Simulation summary

formula & symmetry & theory & ρ$_{calc}$ [g cm⁻³] & signed distance to the hull of all other phases (positive above) [meV/atom] & E$_{coh}$ [eV per atom] \\
\hline
monoclinic Mg$_{47}$Zn$_{6}$SnN$_{36}$ & Cm & r2SCAN & 3.18 & 82 & 3.69 \\